| Formula | Space group | Case | Theory | Remark | Surface energy σ [J/m^2] |
|---|---|---|---|---|---|
| LiKS | P4/nmm | (100) slab, thickness t = 17.1 Å | LDA | doubtful: it includes the strain energy of another functional's geometry | 0.61 |
| ZnHg3Te4 | R3m | (11-20) slab, thickness t = 9.1 Å | HISS | doubtful: it includes the strain energy of another functional's geometry | 0.18 |